Simulation summary

Task: estimate the r2SCAN result for Y6Pt2S in P21/c.
Answer: PDOS(EF) of yttrium 4d orbitals per eV per atom of Y 0.95, PDOS(EF) of platinum 5d orbitals per eV per atom of Pt 0.16 and PDOS(EF) of sulfur 3p orbitals per eV per atom of S 0.048

Task: estimate the r2SCAN result for CaScZn17 in R3m.
Answer: PDOS(EF) of calcium 3d orbitals per eV per atom of Ca 0.58, PDOS(EF) of scandium 3d orbitals per eV per atom of Sc 0.84 and PDOS(EF) of zinc 3d orbitals per eV per atom of Zn 0.006

Task: estimate the r2SCAN result for CaZn4Ga3 in P4/mmm.
Answer: PDOS(EF) of calcium 3d orbitals per eV per atom of Ca 0.32, PDOS(EF) of zinc 3d orbitals per eV per atom of Zn 0.013, PDOS(EF) of gallium 4s orbitals per eV per atom of Ga 0.036 and PDOS(EF) of gallium 4p orbitals per eV per atom of Ga 0.47

Q: What does r2SCAN give for Na3PaHf2S6 in C2/m?
A: The PDOS(EF) of protactinium 6d orbitals per eV per atom of Pa is 0.37, the PDOS(EF) of protactinium 5f orbitals per eV per atom of Pa is 1.26, the PDOS(EF) of hafnium 5d orbitals per eV per atom of Hf is 0.91 and the PDOS(EF) of sulfur 3p orbitals per eV per atom of S is 0.058.

Q: What does r2SCAN give for SrMg2Pd in Cmcm?
A: The PDOS(EF) of strontium 4d orbitals per eV per atom of Sr is 0.91 and the PDOS(EF) of palladium 4d orbitals per eV per atom of Pd is 0.13.

Q: What does r2SCAN give for Zr2AgZn2 in P4/mbm?
A: The PDOS(EF) of zirconium 4d orbitals per eV per atom of Zr is 1.22, the PDOS(EF) of silver 4d orbitals per eV per atom of Ag is 0.080 and the PDOS(EF) of zinc 3d orbitals per eV per atom of Zn is 0.021.

Q: What does r²SCAN+rVV10 give for CaMg3Bi3 in R-3?
A: The PDOS(EF) of calcium 3d orbitals per eV per atom of Ca is 0.19, the PDOS(EF) of bismuth 6s orbitals per eV per atom of Bi is 0.008 and the PDOS(EF) of bismuth 6p orbitals per eV per atom of Bi is 1.01.

Task: estimate the r2SCAN result for CePt5Sb in P-1.
Answer: PDOS(EF) of cerium 5d orbitals per eV per atom of Ce 0.14, PDOS(EF) of cerium 4f orbitals per eV per atom of Ce 1.87, PDOS(EF) of platinum 5d orbitals per eV per atom of Pt 0.28, PDOS(EF) of antimony 5s orbitals per eV per atom of Sb 0.020 and PDOS(EF) of antimony 5p orbitals per eV per atom of Sb 0.21

Task: estimate the r2SCAN result for NbSnBi in Fddd.
Answer: PDOS(EF) of niobium 4d orbitals per eV per atom of Nb 0.73, PDOS(EF) of tin 5s orbitals per eV per atom of Sn 0.024, PDOS(EF) of tin 5p orbitals per eV per atom of Sn 0.23, PDOS(EF) of bismuth 6s orbitals per eV per atom of Bi 0.031 and PDOS(EF) of bismuth 6p orbitals per eV per atom of Bi 0.11

Task: estimate the r2SCAN result for CaCo3Ga2 in P6/mmm.
Answer: PDOS(EF) of calcium 3d orbitals per eV per atom of Ca 0.22, PDOS(EF) of cobalt 3d orbitals per eV per atom of Co 0.52, PDOS(EF) of gallium 4s orbitals per eV per atom of Ga 0.023 and PDOS(EF) of gallium 4p orbitals per eV per atom of Ga 0.28

Task: estimate the r²SCAN+rVV10 result for SrZn3As3 in P6_3/m.
Answer: PDOS(EF) of strontium 4d orbitals per eV per atom of Sr 0.10, PDOS(EF) of zinc 3d orbitals per eV per atom of Zn 0.032, PDOS(EF) of arsenic 4s orbitals per eV per atom of As 0.007 and PDOS(EF) of arsenic 4p orbitals per eV per atom of As 0.74

Q: What does r2SCAN give for LaMg4 in I4/m?
A: The PDOS(EF) of lanthanum 5d orbitals per eV per atom of La is 1.33 and the PDOS(EF) of lanthanum 4f orbitals per eV per atom of La is 0.077.

Q: What does r2SCAN give for CoZnIn in Pmmm?
A: The PDOS(EF) of cobalt 3d orbitals per eV per atom of Co is 0.51, the PDOS(EF) of zinc 3d orbitals per eV per atom of Zn is 0.014, the PDOS(EF) of indium 5s orbitals per eV per atom of In is 0.011 and the PDOS(EF) of indium 5p orbitals per eV per atom of In is 0.13.

Task: estimate the r2SCAN result for Sr2CaZn3 in P4/mmm.
Answer: PDOS(EF) of strontium 4d orbitals per eV per atom of Sr 0.78, PDOS(EF) of calcium 3d orbitals per eV per atom of Ca 0.65 and PDOS(EF) of zinc 3d orbitals per eV per atom of Zn 0.005

Q: What does r2SCAN give for PdPtCuSn in I-4m2?
A: The PDOS(EF) of palladium 4d orbitals per eV per atom of Pd is 0.26, the PDOS(EF) of platinum 5d orbitals per eV per atom of Pt is 0.26, the PDOS(EF) of copper 3d orbitals per eV per atom of Cu is 0.096, the PDOS(EF) of tin 5s orbitals per eV per atom of Sn is 0.065 and the PDOS(EF) of tin 5p orbitals per eV per atom of Sn is 0.39.

Q: What does r²SCAN+rVV10 give for La4GeBiTe2 in P2/m?
A: The PDOS(EF) of tellurium 5s orbitals per eV per atom of Te is 0.002 and the PDOS(EF) of tellurium 5p orbitals per eV per atom of Te is 0.050.